{"compound": "the reaction AlHCl2* → AlHCl* + Cl* on Al-terminated NiAl(100)", "method": "rev-vdW-DF2", "remark": "this method puts whole depositions too far uphill", "reaction energy (each species adsorbed separately) [eV]": -0.26}
{"compound": "otherwise uncovered (101̄0) surface of InN", "system": "reaction H2(g) + CH3* → H* + CH4(g) (exchange with a surface group; the molecule's H atom bonds to the surface group's C atom, and the rest of the molecule stays on the surface) at a surface In atom, H* on an N next to the site, 1.61 nm² cell", "method": "transition-state theory on HSE06-D3(BJ)//r2SCAN+rVV10", "remark": "not checked against measurements", "log10 of the rate of crossing the barrier in s⁻¹ (from the gas at 1 Torr, per free site, 400 °C)": -4.0, "log10 of the rate of crossing the barrier in s⁻¹ (from the gas at 1 Torr, per free site, 550 °C)": -2.7, "log10 of the rate of crossing the barrier in s⁻¹ (from the gas at 1 Torr, per free site, 700 °C)": -1.8}
{"compound": "polar orthorhombic (Pca21) ZrO2 with La on 6.25% of the cation sites and Ta on 6.25% of the cation sites", "system": "(001) film at -2% biaxial strain, one quasi-random Zr28La2Ta2O64 cell, uniform polarization reversal with the polar and spacer layers swapping roles", "method": "DFT (PBEsol)", "remark": "not checked against measurements", "switching barrier [meV per formula unit]": 28.1, "energy of the reversed state relative to the start, with the dopants left in place [meV per formula unit]": -3.3, "spontaneous polarization (half the charge switched along c) [μC/cm²]": 57.8}
{"compound": "amorphous 2:3:1 indium-gallium-zinc oxide", "system": "In atom (with a share of the trapped electrons; neighbours O at 2.12, 2.15, 2.23 and 2.42 Å; nearest metal In at 2.95 Å; 1.82 Å from the defect) at an O vacancy with one H 3.4 Å away (charge -1; as H on metal; the missing O was bonded to 2 In, 1 Ga and 1 Zn; the metals nearest to the vacant site are In at 1.5 Å, In at 1.8 Å, In at 2.6 Å, In at 2.8 Å and Ga at 3.4 Å)", "method": "LAK on r2SCAN geometries", "remark": "such values missed their lab check, which had only other elements; a learned potential made the glass; metals trap two of the electrons, and in HSE06 such forms are almost never as stable as charge +1", "quadrupole coupling C_Q of ¹¹⁵In [MHz]": 238, "field-gradient asymmetry η": 0.66}
{"compound": "amorphous Si₄₀O₇₀ cell representing SiOₓ at x = 1.75", "system": "one He atom, guest stationary in the most stable position of one cell, its centre 3.16 Å from the nearest atom of the empty glass, nearest guest–host pair He–O at 3.15 Å", "method": "r2SCAN+rVV10", "remark": "the glass is a bond-switching model", "harmonic wavenumber of the guest with the glass held still (highest mode) [cm-1]": 80, "harmonic wavenumber of the guest with the glass held still (2nd highest mode) [cm-1]": 60}
{"compound": "HBr-dosed clean amorphous HfO₂, 10.0 HBr/nm²", "system": "recoil ejection of H3O from the surface, H₃O with no covalent bonds to the surface and its O 1.36 Å below the highest atom, kicked as a whole along the outward normal with 6.074 eV, 1.19 nm² cell, 0 K, single trajectory", "method": "r2SCAN molecular dynamics", "remark": "a learned potential made the glass", "force pulling the H3O back (at 49.96 fs) [eV/Å]": 0.86, "force pulling the H3O back (at 58.13 fs) [eV/Å]": 0.79, "force pulling the H3O back (at 67.2 fs) [eV/Å]": 0.68, "force pulling the H3O back (at 76.55 fs) [eV/Å]": 0.64}
{"compound": "amorphous Ga2O3", "system": "Ga atom (bonded to 4 O; 2.81 Å from the defect) at interstitial H (charge +1; as a hydroxyl; nearest metals Ga at 2.4 Å, Ga at 2.4 Å, Ga at 2.8 Å, Ga at 3.0 Å and Ga at 3.3 Å)", "method": "DFT (r2SCAN)", "remark": "not checked against measurements; a learned potential made the glass; without the cell's charged background, about 0.2 eV higher per unit of positive charge; with the core hole its sign may differ", "initial-state Ga 1s binding-energy shift (relative to its element's mean in the defect-free film) [eV]": 0.15, "initial-state Ga 1s binding-energy shift (relative to the same atom without the defect) [eV]": 0.02}
{"compound": "stibnite (antimony trisulfide)", "system": "vanadium replacing Sb, Wyckoff 4c, CN = 5 (S), d_avg = 2.70 Å", "method": "DD-RSH-CAM", "remark": "a charge may not be stable; a further charge may be stable; this method missed its lab check", "lowest stable charge [e]": -3}
{"compound": "AlN(0001), with three F for every four top Al atoms, after adsorbing 4.0 HF per nm²", "system": "removal of one surface atom as AlF3(g), 1.00 nm² cell", "method": "HSE06//r2SCAN+rVV10", "remark": "not checked against measurements; a rebuilt layer, which a real surface needn't reach; an upper bound; the polar slab has an unscreened field", "removal energy (at the easiest site found, with any ligands taken from the surface) [eV]": 3.15}
{"compound": "clean rutile TiO₂(110) slab", "system": "ordered monolayer of the thiol C10H5F17S (R-SH → RS* + H*, R = 1H,1H,2H,2H-perfluorodecyl, H* on a surface anion)", "method": "BEEF-vdW on rev-vdW-DF2 geometries", "remark": "not checked against measurements; sensitive to the slab's thickness; a small difference, which magnifies errors", "reaction energy per added molecule (on going from 2.09 to 2.61 per nm², negative if favourable) [eV]": -0.7}
{"compound": "Al1 Os1", "space_group": "Pm3̄m, no. 221", "system": "Co replacing Os (Co_Os)", "method": "RPBE on r2SCAN geometries", "remark": "not checked against measurements", "solution energy (against bulk Co and bulk Os) [eV]": -0.24}
{"compound": "the aqueous reaction HOOCCOOH + Mo(O)2(OH)(OMo(O)2(OH)) → Mo(O)2(OH)(OC(O)(C(O)(OH))) + Mo(O)2(OH)2", "system": "undissociated molecules at 1 mol/L in pure water, no explicit solvent", "method": "ωB97M-V/C-PCM//B3LYP-D4", "remark": "checked against only a few measurements", "Gibbs energy of reaction at 25 °C [kJ/mol]": 30.1}
{"compound": "C", "space_group": "Fd-3m", "system": "Zr on C's site, charge +1, spin 1/2, about Cs symmetry, nucleus: Zr with 12 C at 1.90 to 2.65 Å, part of the defect, 1.9 Å from the atom with the most spin", "method": "DD-PBE0 on HSE06 geometries", "remark": "the isotropic part is numerically unsure by about 3 MHz; the isotropic part lacks core polarization", "isotropic ⁹¹Zr hyperfine coupling a [MHz]": 33.8}
{"compound": "amorphous In-Ga oxide (In:Ga = 1:5)", "system": "O atom (neighbours Ga at 1.77 Å (which has 4 O), Ga at 1.78 Å (4 O); 2.34 Å from the defect) at interstitial H (charge -1; as H on metal; nearest metals In at 1.7 Å, Ga at 2.3 Å, Ga at 2.7 Å, Ga at 2.9 Å and Ga at 3.0 Å)", "method": "LAK ΔSCF on r2SCAN geometries", "remark": "not checked against measurements; a learned potential made the glass; usually not the lowest form at this charge; includes a lasting rearrangement of the glass; without the cell's charged background, about 0.2 eV higher per unit of positive charge", "core-level O 1s binding-energy shift (relative to its element's mean in the defect-free film) [eV]": -1.10}
{"compound": "Al", "space_group": "Fm-3m", "system": "free-standing 2.41 nm diameter [111] nanowire, 199 atoms per repeat, 300 K, current along the wire", "method": "RPBE on rescaled r2SCAN geometries", "remark": "not checked against measurements; the k-mesh may miscount a channel", "ballistic conductance (Fermi level shifted by -0.2 eV) [G₀]": 39.6, "ballistic conductance (Fermi level shifted by -0.1 eV) [G₀]": 33.0, "ballistic conductance (Fermi level shifted by +0.1 eV) [G₀]": 43.4, "ballistic conductance (Fermi level shifted by +0.2 eV) [G₀]": 45.8}
{"compound": "monoclinic zirconia", "system": "Pb replacing Zr (Pb_Zr), net magnetization 1 μB (q = -1), 0 μB (q = -2)", "method": "DD-r2SCAN", "remark": "one charge is never the lowest (negative U); such values missed their lab check", "vertical emission energy if radiative (electron capture at charge -1) [eV]": 1.67, "vertical photoionization energy (electron release from charge -2) [eV]": 3.76}
{"compound": "gaseous MgCl(NCO)", "system": "name: chloro(isocyanato)magnesium", "method": "G0W0@ωB97X-D3(BJ)//ωB97X-D3(BJ)", "binding energy of occupied level 1 (counted from the highest, with levels of like energy grouped) [eV]": 11.0}
{"compound": "ZnO(101̄0) (wurtzite, clean surface)", "system": "N atom (in C6H14N; bonded to 2 C, and to 2 Zn of the surface) of the adsorbed product of the step SiH3* → SiH2* + H* (earlier: SiH3(NiPr2) dissociates at its bond to NiPr2), θ = 0.75 nm⁻²", "method": "HSE06 ΔSCF on r2SCAN+rVV10 geometries", "remark": "its lab check passed, but had no case like this; the product may have lower forms", "core-level N 1s binding energy (from the vacuum level of the adsorbate-free surface, calibrated to one measured line) [eV]": 402.58}
{"compound": "molybdenum mononitride", "space_group": "Pnma, no. 62", "system": "Zr replacing Mo (Zr_Mo)", "method": "DFT (r2SCAN)", "Bader charge of Zr [e]": 1.98, "magnetic moment of Zr [μB]": 0, "relaxation volume [Å³]": 3.9, "shortest Zr-N distance [Å]": 2.20, "shortest Zr-Mo distance [Å]": 2.76}
{"compound": "amorphous HfSiO4", "system": "reaction Hf-O + H2S → Hf-SH + H-O of one molecule with one Hf-O bond, at one 2.02 Å bond picked as typical, with the attacked Hf bonded to 6 O, and the leaving O to 3 Hf at angles of 113° and 147° to the bond", "method": "r2SCAN+rVV10", "remark": "not checked against measurements; a learned potential made the glass; other bonds change too; the search is unsure in glasses with a metal; includes a lasting rearrangement of the glass", "energy of the molecule beside the bond before it reacts (relative to the free gas and the empty glass) [eV]": 0.50}
{"compound": "zinc-blende GeSi", "space_group": "F-43m", "system": "interstitial Pt, ordered model, neutral, 1e20 defects/cm³", "method": "PBEsol (partly with r2SCAN force constants) + T-matrix and Boltzmann transport", "remark": "the same calculation in r2SCAN missed its lab check; from a small supercell, whose images affect the defect strongly; the real, disordered material conducts heat much less well; rough, as an atom is too loosely held to be harmonic", "mean phonon-defect scattering rate from the force-constant change alone (0.5 THz) [ns⁻¹]": 0.0087, "mean phonon-defect scattering rate from the force-constant change alone (1 THz) [ns⁻¹]": 0.16, "mean phonon-defect scattering rate from the force-constant change alone (1.5 THz) [ns⁻¹]": 1.4, "mean phonon-defect scattering rate from the force-constant change alone (2 THz) [ns⁻¹]": 55, "mean phonon-defect scattering rate from the force-constant change alone (3 THz) [ns⁻¹]": 89, "mean phonon-defect scattering rate from the force-constant change alone (4 THz) [ns⁻¹]": 100}
{"compound": "bixbyite indium oxide", "space_group": "Ia3̄, no. 206", "system": "Mg replacing In (Mg_In), In site in a shell of 6 O, mean radius 2.19 Å, charge states +1 and 0 with net moments of 2 μB and 1 μB respectively", "method": "HSE06 + one-dimensional multiphonon theory", "remark": "the same atoms are lower as another defect; from an extrapolated curve; other routes probably dominate; such values missed their lab check badly, and real capture can be far faster", "direct multiphonon capture cross-section at 300 K (electron capture at charge +1) [cm²]": 4.5e-18, "direct multiphonon capture cross-section at 150 K (electron capture at charge +1) [cm²]": 7.1e-19, "direct multiphonon capture cross-section at 450 K (electron capture at charge +1) [cm²]": 1.5e-17, "direct multiphonon capture coefficient at 300 K (electron capture at charge +1) [cm³/s]": 1.1e-10, "activation energy of the capture cross-section near 300 K (electron capture at charge +1) [eV]": 0.08}
{"compound": "V_As near the interface of coherently strained In₀.₅Al₀.₅As on In₀.₅Ga₀.₅As(001)", "system": "d_int = 8.1 Å in In₀.₅Al₀.₅As (interface #2), 1NN shell: 2 Al, 2 In", "method": "HISS", "remark": "one site in one model; one charge is only metastable; the defect moves or rebonds away from this site; includes a wider rearrangement of the stack; not converged with the cell's size; the same calculation in HSE06 missed its lab check", "transition level above valence band of In0.5Ga0.5As (-2/-3) [eV]": 1.28}
{"compound": "amorphous 3:2:1 indium-gallium-zinc oxide", "system": "In atom (bonded to 6 O; 3.32 Å from the defect) at interstitial H (charge +1; as a hydroxyl; nearest metals Zn at 2.3 Å, Ga at 2.4 Å, In at 2.6 Å, Ga at 3.0 Å and In at 3.0 Å)", "method": "LAK on r2SCAN geometries", "remark": "such values missed their lab check, which had only other elements; a learned potential made the glass", "quadrupole coupling C_Q of ¹¹⁵In [MHz]": 251}